## ZrTaNb₂N₄ [No. 187]
PBEsol results
density of states within about 0.2 eV of the Fermi level: 0.218 states/eV per atom

## Ru₂Pd₂GeSi₃ [No. 6]
LDA results
density of states within about 0.2 eV of the Fermi level: 0.287 states/eV per atom

## ZrCrN₂ [No. 187]
WC results
remark: doubtful
density of states within about 0.2 eV of the Fermi level: 0.456 states/eV per atom

## TiNbCo4Al2 [Pmm2]
PBEsol results
density of states within about 0.2 eV of the Fermi level: 0.934 states/eV per atom

## GaVC₂ [No. 156], uniaxial strain ∥ [0001]: +3%
PBE results
remark: doubtful
density of states within about 0.2 eV of the Fermi level: 0.275 states/eV per atom

## PbSi4C3Ge2 [R3m]
LDA results
density of states within about 0.2 eV of the Fermi level: 0.138 states/eV per atom

## Mo₂ReS₅Se, atomically thin sheet, +2% uniaxial strain along the shortest lattice vector
LDA results
density of states within about 0.2 eV of the Fermi level: 0.456 states/eV per atom

## MoReS₂Se₂ [No. 187], uniaxial strain ∥ [11̄00]: -0.5%
PBE+D3(BJ) results
density of states within about 0.2 eV of the Fermi level: 0.377 states/eV per atom
energy relative to the unstrained cell: 0.249 meV/atom
uniaxial stress, positive in tension: -0.855 GPa

## SnMoS₃Te [No. 156]
PBEsol results
density of states within about 0.2 eV of the Fermi level: 0.412 states/eV per atom

## SbNbSe₄ [No. 187]
PBE results
density of states within about 0.2 eV of the Fermi level: 0.711 states/eV per atom

## Cd₂OSe [No. 166]
r2SCAN results
density of states within about 0.2 eV of the Fermi level: 0.120 states/eV per atom

## gamma-TiCu [No. 129]
LDA results
density of states within about 0.2 eV of the Fermi level: 0.600 states/eV per atom
mean Fermi velocity: 3.855 10⁵ m/s